Simulation summary

formula, symmetry, case, theory, remark, result
Al4SnO7, "Pmn21, No. 31", calculated at 300 K, r2SCAN, -, wavenumber below which modes carry 50% of the heat in a polycrystal with 100 nm grains 76 cm⁻¹; wavenumber below which modes carry 90% of the heat in a polycrystal with 100 nm grains 351 cm⁻¹
ZnInAlTe2Se2, P1, -, r2SCAN, -, "RI for light linearly polarised in the direction θ = 70° (from z), φ = 170° (from x) 2.676; RI for light linearly polarised in the direction θ = 49° (from z), φ = 62° (from x) 2.690; RI for light linearly polarised in the direction θ = 47° (from z), φ = −81° (from x) 2.746"
BiMgO(AsO4), "P-1, No. 2", calculated at 300 K, r2SCAN, -, 50% thermal conductivity accumulation frequency 41 cm⁻¹; 90% thermal conductivity accumulation frequency 154 cm⁻¹
Cu8Fe2O5(PO4)4, "C2, No. 5", -, r²SCAN+U and HSE06, signs depend on the cell's orientation, piezoelectric coefficient d14 -2.8 pC/N; piezoelectric coefficient d16 -1.5 pC/N; piezoelectric coefficient d21 -0.5 pC/N; piezoelectric coefficient d22 -0.9 pC/N; piezoelectric coefficient d23 0.5 pC/N; piezoelectric coefficient d25 -1.4 pC/N
NH4Al(BH4)4, Fddd, -, r²SCAN+rVV10, -, gravimetric heat capacity at constant volume (298 K) 2.27 J/(g K)
CrB-type CaSi, Cmcm, -, r2SCAN, -, square root of the per-axis mean-square displacement (MSD) of Ca at 298 K 0.091 Å; square root of the per-axis mean-square displacement (MSD) of Si at 298 K 0.088 Å
Cs2IrTe3O12, "C2/m, No. 12", -, r2SCAN, "may be too low, without LO-TO splitting", max. phonon frequency 778 cm⁻¹
orthorhombic MgB12C2, -, calculated at 600 K, r2SCAN, -, κ_lat 17 W/mK; lattice contribution to thermal conductivity in the isotopically pure limit 19 W/mK; phonon thermal conductivity κ_ph in grains of size 100 nm 12 W/mK; phonon thermal diffusivity 3.9 mm²/s; ρc_v 4.44 MJ/(m³ K); heat-capacity-weighted relative anharmonic linewidth (% of phonon frequency) 0.70
YAlO3, "Pnma, No. 62", calculated at 600 K, r2SCAN, -, median MFP of heat-carrying phonons 27 nm; median group speed of heat-conducting phonon modes 4.2 km/s; median phonon lifetime (heat-carrying modes) 5.3 ps
MgZn2-type YbMg2, -, -, r2SCAN, -, ρ (I ∥ a) at 300 K 13 micro-ohm cm; resistivity parallel to c at 300 K 13 micro-ohm cm
Na2BaSi2O6, "P21, No. 4", -, r2SCAN, signs depend on the cell's orientation, electro-optic coefficient r63 0.13 pm/V; electro-optic coefficient r41 -0.03 pm/V
Rh2O3(II)-type Fe2O3, "Pbcn, No. 60", -, r²SCAN+U, -, square root of the per-axis mean-square displacement (MSD) of Fe at 298 K 0.064 Å; square root of the per-axis mean-square displacement (MSD) of O at 298 K 0.069 Å